gaseous Fe(OAc)3⁺, triplet, cation of: tris(acetato)iron
functional: ωB97M-V//ωB97X-D3(BJ)
remark: the quintet is spin-contaminated, so the true gap may differ much
electronic energy of the quintet relative to the triplet: 0.51 eV